crystal; space group; system; functional; remark; result
gaseous V(SH)2⁺; -; cation of: bis(sulfanyl)vanadium; ωB97M-V//ωB97X-D3(BJ); -; GS spin multiplicity 3
freestanding (0001)-oriented film of wurtzite GaN (P63mc, 2 cation layers thick); -; 2×2 slab, F⁻ on the positive side and H⁺ on the negative side, each at a coverage of 3 per 35 Å²; r2SCAN+rVV10; "not checked against measurements; sensitive to the arrangement of H; the k-mesh can miss a band edge"; "electron affinity (EA) based on the bulk conduction band edge, on the face with positive polarisation charge 5.05 eV; electron affinity from the bulk CBM at the negative polar surface 2.12 eV"
1T-HfS2; P-3m1; interstitial Al; r2SCAN+rVV10; -; Bader charge of the Al atom in charge state +3 2.39 e
m-hafnium oxide; -; Nb_{Hf}; DD-RSH-CAM; "less sure for a partly filled d or f shell; a charge may not be stable; this method missed its lab check"; "(−1/−2) level relative to the valence band maximum 6.74 eV; (−1/−2) level's depth below the conduction band minimum 0.04 eV"
substrate-free TiO2 film (tetragonal rutile, P42/mnm) with (110) orientation and 3 layers of cations; -; without adsorbed species; r2SCAN+rVV10; not checked against measurements; "bond length averaged over cation layer 1 as counted from each of the two surfaces 1.921 Å; bond length averaged over cation layer 2 as counted from each of the two surfaces 1.942 Å"
tetragonal (P42/nmc) HfO2 co-doped with 6.25 at.% Y and 6.25 at.% Ta (cation basis); -; coherent with the (001) plane of the polar phase at -2% biaxial strain, in its own most stable orientation, one SQS supercell (Hf28Y2Ta2O64); PBEsol; "not checked against measurements; the tetragonal cell is distorted, and is tetragonal only on average"; "shortest pseudocubic lattice parameter 4.929 Å; median of the three pseudocubic lattice parameters 5.130 Å; longest pseudocubic lattice parameter 5.256 Å"
electron-induced loss of a singly charged oxygen cation from gas-phase VO(NH2)3 leaving neutral V(NH2)3 and 2 free electrons; -; -; ωB97M-V//ωB97X-D3(BJ); "not checked against measurements; unsure, as CCSD(T) disagrees"; E_th (thermochemical, 0 K) 19.69 eV
Mg at the Mo(110)/α-Al2O3(0001) coincidence interface with Al-terminated α-Al2O3; -; 0.77 nm² of interface per solute atom, surface cell ratio 11:4, relative rotation 7.1°, residual Al2O3 strain 2.4% / -3.9%; RPBE; "the same calculation in r2SCAN missed its lab check; an idealized interface, with no sites tried inside the Al2O3; the cell's two interfaces act on each other across the thin layer"; Rice-Wang change in work of separation per solute atom, solute on the Mo fracture surface (negative if embrittling) 0.19 eV
amorphous In-Ga-Zn oxide (In:Ga:Zn = 2:1:1); -; "O atom (neighbours Ga at 2.00 Å (which has 5 O), In at 2.06 Å (4 O), In at 2.27 Å (5 O), In at 2.31 Å (3 O); 2.82 Å from the defect) at an O vacancy holding one H (charge -1; as H on metal; the missing O was bonded to 4 In; nearest metals In at 1.9 Å, In at 2.4 Å, In at 2.7 Å, In at 2.9 Å and In at 3.5 Å)"; r2SCAN ΔSCF; "not checked against measurements; a learned potential made the glass; it may ionize in a larger cell; metals trap two of the electrons, and in HSE06 such forms are almost never as stable as charge +1; without the cell's charged background, about 0.2 eV higher per unit of positive charge"; core-electron binding energy shift ΔCEBE of O 1s from the O mean in the defect-free film 0.33 eV
gas-phase dissociative electron attachment e⁻ + GaMe2(SH) → GaMe(SH)⁻ + CH3; -; -; ωB97M-V//ωB97X-D3(BJ); not checked against measurements; E_th (thermochemical, 0 K) 1.51 eV
CsCl-type AgZn; -; (001) surface orientation, in-plane transport direction orthogonal to [100], no grain boundaries, purely diffuse surface scattering; r2SCAN + a Boltzmann size-effect model; "not checked against measurements; its bulk resistivity comes from a calculation that missed its lab check"; "ρ_film (5 nm, 295 K) 13.3 μΩ cm; ρ_film (10 nm, 295 K) 9.43 μΩ cm; ρ_film (20 nm, 295 K) 7.36 μΩ cm"
solid C4H9F3Ge (SMILES [CH3][Ge]([CH3])([CH3])[C](F)(F)F); -; molecular solid, space group: P21/m, formula units per primitive cell: 2, packing: hypothetical, from the Si analog; rev-vdW-DF2; "this method missed its lab check on differences between like compounds; this functional's sublimation energies depend on the pseudopotentials"; "electronic energy change on sublimation (no vibrational terms) 54.4 kJ mol⁻¹; subl. enthalpy (298 K) 49.0 kJ mol⁻¹; energy required to separate the crystal into isolated molecules frozen at their crystal geometry 55.3 kJ mol⁻¹; energy of the gas-phase optimised molecule relative to the isolated molecule in its crystal conformation -0.9 kJ mol⁻¹"
copper; Fm-3m, cubic; (111) cleavage through a layer of substitutional Mg on Cu sites, magnesium sheet concentration 4.52/nm², equivalent to 1 in every 4 primitive planar cells, neutral supercell, split at an interlayer distance of 2.06 Å; r2SCAN; not checked against measurements; "change in unrelaxed cleavage energy per Mg atom with respect to the pristine crystal -0.31 eV; peak tensile stress in unrelaxed cleavage 20.4 GPa; change in peak cohesive stress (σ_max − σ_max,pure)/σ_max,pure -8.3 %"
the reaction (CH3)3CNH2* → (CH3)3CNH* + H* on W(110); -; -; non-spin-polarized r2SCAN+rVV10//rev-vdW-DF2; "the same calculation in rev-vdW-DF2 missed its lab check; these minima needn't be the lowest"; "activation barrier of the forward step, referenced to the local minimum just before the saddle point 0.747 eV; intrinsic reverse barrier from the local minimum adjoining the transition state on the product side 1.752 eV"
dissociation of SnCl3I⁻ into SnCl3⁻ and I in the gas phase; -; -; ωB97M-V//ωB97X-D3(BJ); not checked against measurements; 0 K dissociation energy 0.86 eV
surface reaction SiH2CH3_ads → CH3_ads + SiH2_ads over Mo(110); -; -; RPBE//rev-vdW-DF2; not checked against measurements; ΔE_rxn (species adsorbed separately) 0.23 eV